Computed values

formula; symmetry; theory; average volume per atom [Å³/atom]
Al5InP3As3; Cm; r²SCAN; 22.5